Computed values

According to DD-PBE0, a single water molecule incorporated molecularly or as two hydroxyl groups in amorphous indium gallium zinc oxide (In:Ga:Zn = 10:1:1) (at a site beside a void where it rests at charge 0 as two hydroxyls, with O bonded to In at 2.12 Å, In at 2.29 Å, In at 2.30 Å, and O bonded to In at 2.09 Å, In at 2.14 Å, Fermi level at the conduction band minimum, against water vapour) (remark: a learned potential made the glass; not checked against measurements, and a related check on crystals missed; without dispersion; one site in one model) has an energy required to form the defect in charge state 0 of -1.01 eV.

At the r2SCAN meta-GGA level, Ta on Hf's site in HfO2 (Pca21) (net spin 0 μB at charge +1 and 1 μB at charge 0) (remark: such values missed their lab check) shows a FWHM at 0 K of the luminescence from hole capture by a centre of charge 0 of 0.52 eV.

According to ωB97X-D3(BJ), the gas-phase ligand exchange RhH(CO)4 + Al(CH3)3 → Rh(CH3)(CO)4 + AlH(CH3)2 has a Rh–H bond distance (reacting bond, first reactant) of 1.58 angstrom, a first-reactant Mayer bond order for the Rh–H bond that undergoes reaction of 0.78, a Hirshfeld atomic charge on rhodium in reactant 1 of 0.16 e, an internuclear distance of the reacting Al–C bond in the second reactant of 1.96 angstrom, an Al–C Mayer bond order in the second reactant (reacting bond) of 1.05 and a Hirshfeld charge on Al in the second reactant of 0.59 e.

According to PBE0-D3(BJ), the gas-phase reaction Cu(OEt) → Cu + OEt has a r(Cu-O), leaving ligand, reactant geometry of 1.771 angstrom, a total Wiberg-Mayer bond order to the leaving ligand of 0.68, a reciprocal of the compliance constant of the bond that breaks of 284 N/m, a q_Bader(leaving ligand) in the reactant of -0.56 e and an electronic dissociation energy to unrelaxed fragments of 237 kJ/mol.

At the HSE06 hybrid DFT level, La2InSi2 (Pbam) (relaxed using the r2SCAN functional, c the shortest axis and b the longest) shows a (ρ₀λ)_a, constant mean free path of 62.6 ×10⁻¹⁶ Ω m², a ρ₀λ product along b (constant mean free path approximation) of 46.7 ×10⁻¹⁶ Ω m², a (ρ₀λ)_c, constant mean free path of 18.5 ×10⁻¹⁶ Ω m² and a resistivity-mean free path product ρλ in the constant-λ approximation (from the orientationally averaged conductivity) of 32.8 ×10⁻¹⁶ Ω m².

According to r2SCAN-D4//ωB97X-D3(BJ), the gas-phase dissociative electron attachment e⁻ + AlCl2(NEt2) → AlCl2⁻ + NEt2 (remark: not checked against measurements) has a thermodynamic energy threshold E_thr at 0 K of 1.55 eV.

At the r2SCAN+rVV10//rev-vdW-DF2 level, Co(tmeda)Cl2 adsorbed on Si-terminated CoSi2(111) (tmeda: tetramethylethylenediamine) (remark: the same calculation in rev-vdW-DF2 missed its lab check on binding energies; some starts fell apart, so it may be short-lived) shows a ΔG_ads (harmonic approximation, 200 °C, 10 Pa) of -0.50 eV, a ΔG_ads (harmonic approximation, 300 °C, 10 Pa) of -0.22 eV and a ΔG_ads (harmonic approximation, 400 °C, 10 Pa) of 0.06 eV.

At the RPBE-D3//r2SCAN+rVV10 level, atomic N adsorbed on chlorinated rutile TiO2(110), with 2.6 terminal Cl and 2.6 bridging Cl per nm² (surface coverage 0.87 /nm²) (remark: not checked against measurements; depends on the slab's thickness; at best metastable, as a reacted form is lower in r2SCAN+rVV10; a bond of the surface opens) shows an electronic adsorption energy ΔE_ads, exothermic negative of -1.63 eV and an Ead referenced to 0.5 N2 of 3.43 eV.

According to DFT (PBEsol), Si-doped rutile TiO2 (1 Si replacing Ti in 8 formula units) (coherent (110) epilayer on MoO2 substrate, SG Cm) (remark: not checked against measurements; for one orientation of the dopants) has a strain-induced energy change ΔE from the zero-stress state of 119.7 meV per formula unit, a mean in-plane stress (positive for tension) of -6.5 GPa, an in-plane strain ε∥ applied via the basal lattice parameter (> 0 for tension) of 6.48 % and an imposed in-plane lattice strain via the c-axis length (+ = tensile) of -4.80 %.

According to r2SCAN+rVV10, the reaction Si-O + HF → Si-F + H-O of one molecule with one Si-O bond in Zn2SiO4 in non-crystalline form (arithmetic mean across 2 typical bonds) (remark: barely checked against measurements; a learned potential made the glass; probably about 0.2 eV too low, to judge by coupled cluster on molecules; the search is unsure in glasses with a metal; many such bonds gave no path; the molecule may have easier ways to react; at some sites a higher saddle may lie on the way) has an E(TS) − E(free molecule) − E(empty glass) of 1.01 eV.

According to r2SCAN+rVV10, the reaction WCl5 → WCl4* + Cl* on bare W(110) (1.13 nm² cell) (remark: not checked against measurements) has an energy of the adsorbed products relative to the separated reactants of -6.26 eV.

At the PBE0-D3(BJ)//ωB97X-D3(BJ) level, the gas-phase ion-pair formation e⁻ + InBr3(NCMe) → InBr3⁻ + MeCN⁺ + e⁻ (NCMe: acetonitrile) (remark: not checked against measurements) shows a thermodynamic energy threshold E_thr at 0 K of 10.17 eV.

According to r2SCAN+rVV10, H-covered Mo(110) at a coverage of 3.6 H atoms/nm², starting from the clean surface (0.84 nm² supercell) has a number of broken back bonds per cell of 0.0.

According to r2SCAN meta-GGA, Ir at the Si position in alpha-quartz silicon(IV) oxide (P3221) (total magnetization (μB): 3 for q = 0, 2 for q = -1, metastable minimum for q = -1) (remark: such barriers missed their lab check, and real ones can be far lower) has a Marcus barrier for electron capture in charge state 0 of 0.89 eV and a ΔEb for h⁺ capture (Marcus), initial charge state -1 of 1.79 eV.

According to ωB97M-V//ωB97X-D3(BJ), gaseous HfCp(OH) (name: (cyclopentadienyl)(hydroxo)hafnium) (remark: spin-contaminated) has a S–T gap E_triplet − E_singlet (without ZPVE) of 0.35 eV.

According to DFT-LDA, rutile TiO2 with 1 Si for Ti in 8 formula units ((110) film clamped to the lattice of SnO2, space group P1, the ideal rutile cell's axes a ≤ b, single domain at 0 K and fixed strain) (remark: the same calculation in r2SCAN+rVV10 missed its lab check; for one orientation of the dopants; the cell is polar, so this may be a frozen ferroelectric's response; undoped rutile TiO2 comes out much too soft) has a lowest principal static k-value of 31.5, an intermediate principal component of the diagonalized static dielectric tensor of 43.4 and a max. principal static k-value of 49.6.